{"formula": "ordered KI1.5Cl0.5", "sg": "P-1, no. 2", "xc": "PBEsol", "remark": "doubtful: the cell and its end members may not have kept one structure", "energy of mixing from KCl2 and KI2 in the C2/m structure [meV/atom]": 16.45}